* Rh(cod)Cp adsorbed on Rh(111) precovered with 10.2 H per nm², 1.57 nm² cell, cod: 1,5-cyclooctadiene: rev-vdW-DF2 (remark: this method missed its lab check on clean surfaces) formation energy (against Rh(cod)Cp(g)) -1.36 eV, weakening of adsorption relative to the clean surface (positive if weaker) 0.18 eV
* Ta(N(CH3)2)4(NH2) adsorbed on N-terminated ε-TaN(10-11): optB88-vdW//rev-vdW-DF2 (remark: the same calculation in rev-vdW-DF2 missed its lab check; some starts fell apart, so it may be short-lived) formation energy referenced to solid Ta and gas-phase CH₄, NH₃ and H₂ 2.10 eV
* SiH(ads) on PtSi(011) (b < a < c setting) with outermost Si layer: rev-vdW-DF2 (remark: this method missed its lab check) E_f (vs. SiH₄(g), H₂(g)) -0.28 eV
* O_i close to the Si(001)–Si₄O₅N₂ boundary, 0.9 Å into the Si from interface 2, bonded to 2 Si at charge 0, Fermi level at the VBM of Si, against O2 molecules: hybrid DFT (HSE06) (remark: one site in one model; not checked against measurements) ΔEf, charge state 0 -4.29 eV
* interstitial fluorine in amorphous indium gallium zinc oxide (In:Ga:Zn = 3:2:1), fluoride site in the -1 state, F–cation distances 2.00 Å (Ga), 2.30 Å (In), 2.51 Å (In), EF at the CB edge, vs. ½F₂: hybrid DFT (HSE06) (remark: a learned potential made the glass; not checked against measurements; one site in one model) ΔEf (charge -1) -2.93 eV
* extra H atom at an interstitial site near the amorphous Al₂O₃/amorphous SiO₂ interface, within amorphous SiO₂, 3.5 Å off interface 2, attached to 1 O in charge state q = +1, to 2 Al in charge state q = -1, electron chemical potential at the VBM of a-Al₂O₃, H₂ molecules as reference: DFT (r2SCAN) (remark: one site in one model; its depth differs with its charge; not checked against measurements) ΔEf, charge state -1 3.63 eV
* AlCp adsorbed on Al-terminated θ-CuAl2(001) precovered with 10.9 Al per nm², A = 1.46 nm²: optB88-vdW//rev-vdW-DF2 (remark: the same calculation in rev-vdW-DF2 missed its lab check on clean surfaces) formation energy (against AlCp(g)) -1.60 eV
* F interstitial defect in amorphous In₂O₃, site occupied as fluoride at defect charge -1, In cations 2.13, 2.24 and 2.63 Å from F, electron chemical potential at the CBM, ½F₂ reference state: HISS (remark: a learned potential made the glass; not checked against measurements; one site in one model) ΔEf (charge -1) -3.94 eV
* interstitial fluorine in amorphous indium gallium zinc oxide (In:Ga:Zn = 4:2:3), site of a twofold-coordinated fluoride anion at charge -1, F–Ga and F–In distances of 2.14 and 2.16 Å respectively, Fermi energy at the conduction band edge, with respect to ½F₂: HISS (remark: a learned potential made the glass; not checked against measurements; one site in one model) ΔEf (charge -1) -4.13 eV
* CH₃O on tetragonal MoSi₂(112) with Si termination: RPBE//rev-vdW-DF2 (remark: the same calculation in rev-vdW-DF2 missed its lab check) formation energy referenced to gas-phase CH₄, H₂O and H₂ 0.21 eV
* near-interface O vacancy in HfSiO₄/Si(001), 0.4 Å into the amorphous HfSiO4 from interface 1, the upper (001) face of Si against HfSiO4, at a site bonded to 1 Hf + 1 Si, Fermi level at the VBM of Si, against O2 molecules: DFT (r2SCAN) (remark: one site in one model; not checked against measurements) ΔEf, charge state 0 4.98 eV
* N_O defect in a-In-Ga-Zn-O with a cation ratio of In:Ga:Zn = 4:1:1, O site originally coordinated by Ga (1.82 Å) and two In (2.11, 2.17 Å), EF at the CBM, referenced to ½N₂ and ½O₂: DD-PBE0 (remark: a learned potential made the glass; not checked against measurements, and a related check on crystals missed; a single hole may be bound too weakly; one site in one model) ΔEf (charge 0) 4.79 eV